Calculated properties

amorphous InGaZnO4 of low density (5.53 g/cm³), O atom (bonded to 1 In and 2 Ga at 1.83 to 2.08 Å), defect-free, quenched sample 4 by r2SCAN with semicore states (remark: such values missed their lab check; a learned potential made the glass) -> ¹⁷O quadrupole coupling constant (C_Q) 5.61 MHz